DFT results

Task: estimate the transition-state theory on r2SCAN+rVV10 result for the reaction Ru(tmm)(CO)3 → C7H5O3Ru* + H* (by C-H scission; Ru(tmm)(CO)3 = tricarbonyl(trimethylenemethane)ruthenium) on Ru(0001) surface covered by disordered RuO2 with 3.8 OH/nm² (Ru native-oxide model) (cell footprint 1.57 nm², gas pressure set to 10 Pa) (remark: this method missed its lab check on sticking probabilities; includes a change of the surface's moments; one patch of a glass that a learned potential made; the adsorbed molecule has a nearly broken bond; with estimated vibrations).
Answer: log10 of the prefactor of the reaction from the adsorbed state in s⁻¹ (250 °C) 14.5 and log10 of the rate constant of the reaction from the adsorbed state in s⁻¹ (250 °C) 1.4

Task: estimate the transition-state theory on r2SCAN+rVV10 result for the reaction C5H9O* → C4H9* + CO* at a full inhibitor layer of pivalic acid (bound by tBuCOOH → C5H9O* + O* + ½ H2; 2.6 per nm²) on Mo(110) (clean surface) (in-plane cell area 1.54 nm²) (remark: this method missed its lab check on layers' densities and losses).
Answer: Arrhenius activation energy of the forward reaction (250 °C) 1.69 eV, log10 of the prefactor of the forward reaction in s⁻¹ (250 °C) 13.3, log10 of the rate constant of the forward reaction in s⁻¹ (250 °C) -3.0 and log10 of the forward rate per site in s⁻¹, ignoring the reverse reaction (250 °C) -3.0

Q: What does unimolecular rate theory on ωB97M-V//PBE0-D3(BJ) give for gaseous CH2CNH (10 Pa in 100 Pa of N2) (remark: this method missed its lab check on main-group rates; faster routes may be missing)?
A: The log10 of an upper bound on the total one-step unimolecular decomposition rate in s⁻¹ (100 °C) is -27.0, the log10 of an upper bound on the total one-step unimolecular decomposition rate in s⁻¹ (200 °C) is -18.4, the log10 of an upper bound on the total one-step unimolecular decomposition rate in s⁻¹ (300 °C) is -12.8, the log10 of an upper bound on the total one-step unimolecular decomposition rate in s⁻¹ (400 °C) is -9.0 and the temperature at which an upper bound on the total one-step unimolecular decomposition rate reaches 0.01 s⁻¹ is 730 °C.

Task: estimate the r2SCAN+rVV10//rev-vdW-DF2 result for *AlH3I → *AlH2I + *H on theta-CuAl2(001) (Al-terminated) (remark: this method puts whole depositions too far uphill).
Answer: reaction energy (each species adsorbed separately) 0.48 eV

Q: What does B3LYP-D4/C-PCM give for the second intermediate in the aqueous cleavage of the Si-N bond of Si(OH)2-NH in the ring Si(OH)2NH(SiH2NH)3 (a cluster model of silicon nitride) by acid hydrolysis with H3O⁺ (3 further explicit waters, etchant at 1 mol/L, associative path; at this point: adduct)?
A: The Si-N distance (bond to the leaving group) is 2.147 Å.

Task: estimate the B3LYP-D4/C-PCM result for the fourth intermediate in the aqueous cleavage of the Si-N bond of SiF3-N(SiH3)2 (a cluster model of silicon nitride) by HF with acetic acid (3 further explicit waters, etchant at 1 mol/L, its parts already together, associative path; at this point: adduct).
Answer: Si-N distance (bond to the leaving group) 2.022 Å, Si-O distance (new bond) 1.756 Å and angle between the new bond and the bond to the leaving group 88 degrees

Task: estimate the ωB97M-V without VV10//ωB97X-D3(BJ) result for gaseous RhH(CO) (name: carbonylhydridorhodium) (remark: not checked against measurements).
Answer: mean static electronic polarizability 7.46 Å³

Task: estimate the r2SCAN-D4//PBE0-D3(BJ) result for the gas-phase reaction CuCl(thf) → CuCl + THF (thf: tetrahydrofuran) (remark: this method missed its lab check).
Answer: bond dissociation enthalpy at 298 K 151.5 kJ/mol

Task: estimate the scalar-relativistic CCSD(T) result for a pair of neutral Zn and Os atoms in vacuum (vs. E_cm, classical scattering on the repulsive part of V(r), lowest state found) (remark: not checked against measurements).
Answer: momentum-transfer cross section (at 100 eV) 4.42 Å²

Task: estimate the r2SCAN result for Ni on Al's site in α-Al2O3 in R-3c (charge +1).
Answer: distance from Ni to O (the 3 nearest O) 1.88 Å, stretching force constant between Ni and O (the 3 nearest O) 8.9 eV/Å², distance from Ni to O (the 4th to 6th nearest O) 1.90 Å and stretching force constant between Ni and O (the 4th to 6th nearest O) 7.4 eV/Å²

Task: estimate the r2SCAN result for a Zn atom (with a share of the trapped electrons; neighbours O at 1.94 and 2.01 Å; nearest metal Zn at 2.50 Å; 3.21 Å from the defect) at an O vacancy holding one H (charge -1; as H on metal; the missing O was bonded to 1 Ga and 2 Zn; nearest metals Ga at 1.8 Å, Zn at 2.0 Å, Zn at 2.6 Å, Zn at 3.2 Å and Zn at 3.7 Å) in amorphous indium gallium zinc oxide with an atomic ratio of In:Ga:Zn = 1:1:2 (remark: not checked against measurements; a learned potential made the glass; it may ionize in a larger cell; metals trap two of the electrons, and in HSE06 such forms are almost never as stable as charge +1; includes a lasting rearrangement of the glass; without the cell's charged background, about 0.2 eV higher per unit of positive charge; with the core hole its sign may differ).
Answer: initial-state Zn 1s binding-energy shift (relative to its element's mean in the defect-free film) 0.89 eV and initial-state Zn 1s binding-energy shift (relative to the same atom without the defect) 0.54 eV

Task: estimate the HSE06 result for Ru substituting for W in free-standing monolayer 2H-WS2 (remark: such values missed their lab check).
Answer: transition level above valence band (+2/+1) -0.10 eV, transition level below conduction band (+2/+1) 2.46 eV, transition level relative to the vacuum level (+2/+1) -6.21 eV, transition level above valence band (+1/0) 0.82 eV, transition level below conduction band (+1/0) 1.54 eV and transition level relative to the vacuum level (+1/0) -5.29 eV

Task: estimate the B2GP-PLYP-D3(BJ)//ωB97X-D3(BJ) result for the dissociative attachment of a free electron to MoHF5 (gas phase, products MoF5⁻ and H) (remark: not checked against measurements).
Answer: thermochemical threshold energy at 0 K -2.16 eV

Q: What does r2SCAN+rVV10 give for vacancy-compensated Ba-doped Pca2₁ ZrO2, Ba on 3.12% of cation sites and vacancies on 1.56% of O sites ((111) layer biaxially strained by 0%, one Zr31BaO63 quasirandom cell, no configurational averaging)?
A: The effective coordination number of Ba is 7.0, the mean bond length of Ba is 2.600 Å, the effective coordination number of Zr is 6.6, the mean bond length of Zr is 2.143 Å, the effective coordination number of O is 3.3 and the mean bond length of O is 2.143 Å.

Q: What does r2SCAN with semicore states give for an O atom (bonded to 1 In and 2 Ga at 1.87 to 2.13 Å) in amorphous In-Ga oxide (In:Ga = 1:5) (defect-free, quenched sample 2) (remark: such values missed their lab check; a learned potential made the glass)?
A: The quadrupole coupling C_Q of ¹⁷O is 6.55 MHz.

Q: What does scalar-relativistic ωB97M-V give for a pair of neutral Cd and Ta atoms in vacuum (collision: head-on, energy: CM frame, electronic state: lowest found) (remark: not checked against measurements; lacks spin-orbit coupling, which matters here)?
A: The distance of closest approach (at 1 eV) is 2.357 Å, the distance of closest approach (at 3 eV) is 2.123 Å, the distance of closest approach (at 10 eV) is 1.810 Å, the distance of closest approach (at 30 eV) is 1.516 Å and the distance of closest approach (at 100 eV) is 1.216 Å.

Task: estimate the r2SCAN+rVV10 result for MoO2Cl2 adsorbed on a full inhibitor layer of HCOOH (bound by HCOOH + NH2* → CHO2* + NH3; 4.3 per nm²), less one molecule per cell, on amorphous Si3N4 with 4.3 NH2 and 4.3 NH per 100 Å² of surface (in-plane cell area 1.16 nm²) (remark: not checked against measurements; one patch of a glass that a learned potential made; the slab has a lower form).
Answer: molecular adsorption energy (negative if bound) -1.15 eV

Q: What does rev-vdW-DF2//r2SCAN+rVV10 give for NH3 adsorbed on hydroxylated wurtzite ZnO(10-10), with 3.0 terminal OH, 3.0 bridging OH and 3.0 H2O per nm² (coverage 0.75 per nm², intact) (remark: not checked against measurements)?
A: The adsorption energy (negative if bound) is -0.52 eV.

Task: estimate the PBEsol + defect scattering theory result for Pd on Ru's site in RuAl in Pm-3m (remark: not checked against measurements).
Answer: residual resistivity in the dilute limit 1.92 μΩ cm per at.%

Task: estimate the HSE06 result for an O atom (bonded to 1 Si at 1.63 Å and 1 Al at 1.73 Å with an angle of 161°; 3.3 Å from the defect's centre; 1.2 Å into the amorphous Al2O3 from the interface) at a Si dangling bond (backed by three Si) (charge -1; 0.2 Å into the Si from the interface) in a stack of Al2O3 on Si(001) (remark: one small model of the interface).
Answer: intrinsic-atomic-orbital (IAO) charge of O (ground state) -0.91 e

Task: estimate the ωB97X-D3(BJ) result for gaseous PGMEA (name: 1-methoxy-2-propyl acetate).
Answer: least positive Hirshfeld charge on one CH3 group 0.03 e, most positive Hirshfeld charge on one CH3 group 0.11 e, least positive Hirshfeld charge on one O atom -0.28 e, most positive Hirshfeld charge on one O atom -0.12 e, Hirshfeld charge on the CH2 group 0.08 e and Hirshfeld charge on the CH group 0.09 e

Task: estimate the a collision-limit estimate on ωB97M-V//PBE0-D3(BJ) result for the gas-phase reaction TeMe2 → TeMe + Me (remark: not checked against measurements; spin-orbit coupling is treated only roughly).
Answer: log10 of an upper bound on the high-pressure rate constant in s⁻¹ (200 °C) -6.3, log10 of an upper bound on the high-pressure rate constant in s⁻¹ (300 °C) -2.1 and log10 of an upper bound on the high-pressure rate constant in s⁻¹ (400 °C) 0.8

Task: estimate the B2GP-PLYP-D3(BJ)//ωB97X-D3(BJ) result for the gas-phase dissociative ionization e⁻ + AlMePh → AlPh + CH3⁺ + 2 e⁻ (remark: not checked against measurements).
Answer: thermochemical threshold energy at 0 K 11.62 eV

Q: What does HSE06 on r2SCAN geometries give for an H atom (neighbours Ga at 1.60 Å (which has 4 O), Zn at 1.92 Å (4 O), In at 2.43 Å (3 O); nearest O at 2.37 and 2.40 Å) at an O vacancy holding one H (charge -1; as H on metal; the missing O was bonded to 1 In and 2 Ga; nearest metals In at 1.6 Å, Ga at 1.7 Å, Ga at 2.0 Å, Zn at 3.4 Å and In at 3.8 Å) in amorphous indium gallium zinc oxide with an atomic ratio of In:Ga:Zn = 1:2:1 (remark: such values missed their lab check, which had only other elements; a learned potential made the glass; metals trap two of the electrons, and in HSE06 such forms are almost never as stable as charge +1)?
A: The quadrupole coupling C_Q of ²H is 0.078 MHz and the field-gradient asymmetry η is 0.20.

Task: estimate the r2SCAN result for cleavage through a sheet of Mo on Cu sites in the (111) plane of Cu in Fm-3m (4.52 Mo per nm² or 1 per 4 primitive cells of the plane, neutral cell, cut between atomic planes 2.06 Å apart).
Answer: rigid separation energy (at a rigid opening of 2.2 Å) 2.939 J/m² and rigid separation energy (rigidly separated, far apart) 3.209 J/m²

Q: What does LAK on r2SCAN geometries give for an O atom (bonded to 2 Ga and 1 Zn at 1.83 to 2.00 Å) in InGaZnO4 in the amorphous state (non-defective cell, melt-quench realization 3) (remark: such values missed their lab check; a learned potential made the glass)?
A: The quadrupole coupling C_Q of ¹⁷O is 5.84 MHz.

Q: What does transition-state theory on r2SCAN+rVV10 give for the reaction Ru(dmbd)(CO)3 → C9H9O3Ru* + H* (by C-H scission; Ru(dmbd)(CO)3 = tricarbonyl(2,3-dimethylbutadiene)ruthenium) at a full inhibitor layer of aniline (bound by aniline → C6H6N* + ½ H2; 1.9 per nm²) on Ru(0001) (clean surface) (cell footprint 1.57 nm², gas pressure set to 10 Pa) (remark: not checked against measurements; an unconfirmed saddle; other bonds change too; with estimated vibrations)?
A: The log10 of the reverse rate constant in s⁻¹ (250 °C) is 8.2 and the log10 of the reaction probability per collision (250 °C) is 0.0.

Task: estimate the rev-vdW-DF2 result for the band of the Si-O stretch of O bonded to Hf and Si (mixed with the motion of the slab's own bonds; one mode per cell) at the reacting site before the step O-H* + O-HfCl3* → (O)2HfCl2* + HCl (earlier: HfCl4 binds at O-H and loses Cl as HCl) on OH-terminated amorphous SiO2 (4.1 OH nm⁻²) (1.5 nm² per periodic cell) (remark: such values missed their lab check in r2SCAN+rVV10; one small patch, and a learned potential made the glass).
Answer: harmonic wavenumber 1049 cm-1

Task: estimate the rev-vdW-DF2 result for splitting of chemisorbed SiCl3F into adsorbed SiCl2F and a chlorine adatom on Si-terminated MoSi2(112) with the tetragonal structure.
Answer: Si-Cl distance in the transition state (breaking bond) 2.19 Å, magnitude of the transition state's imaginary frequency (rigid slab) 39 cm-1, net Bader charge on the adsorbate in the transition state -0.44 e and zero-point correction to the forward barrier -0.03 eV

Q: What does r2SCAN give for an O atom (bonded to 3 In; 2.41 Å from the defect) at interstitial H (charge -1; as a hydroxyl; nearest metals In at 2.7 Å, In at 2.7 Å, In at 2.7 Å, In at 2.8 Å and In at 2.9 Å) in amorphous In-Ga oxide (In:Ga = 3:1) (remark: such values missed their lab check; a learned potential made the glass; it may ionize in a larger cell; metals trap two of the electrons, and in HSE06 such forms are almost never as stable as charge +1)?
A: The quadrupole coupling C_Q of ¹⁷O is 4.80 MHz and the field-gradient asymmetry η is 0.21.

Task: estimate the r2SCAN+rVV10 result for the polar o-phase of ZrO2 (Pca2_1) with Ge substituting 6.25% of the cations and 3.12% of the O sites left vacant without charge compensation (unstressed, a single quasi-random Zr30Ge2O62 supercell, uniform P reversal in which polar and spacer layers trade places) (remark: not checked against measurements).
Answer: switching barrier 47.5 meV per formula unit, energy of the reversed state relative to the start, with the dopants left in place 36.6 meV per formula unit and spontaneous polarization (half the charge switched along c) 42.6 μC/cm²

Q: What does ωB97M-V/SMD//B3LYP-D4 give for the aqueous oxidation of the Si-P bond of SiH2(OH)-PH2 (a cluster model of phosphorus-doped silicon) by HO2⁻ (stepwise oxidation mechanism, 3 additional explicit waters, etchant concentration 1 mol/L) (remark: this method missed its lab check)?
A: The Gibbs energy of the reactant complex relative to the separated reactants (25 °C) is -14.0 kJ/mol, the Gibbs energy of the first transition state relative to the separated reactants (Si-O forms, 25 °C) is 21.2 kJ/mol, the Gibbs energy of the intermediate relative to the separated reactants (adduct, 25 °C) is -3.1 kJ/mol, the Gibbs energy of the second transition state relative to the separated reactants (P-O forms, Si-P breaks, O-O breaks and H transfer, 25 °C) is 33.8 kJ/mol and the Gibbs energy of the product complex relative to the separated reactants (25 °C) is -415.0 kJ/mol.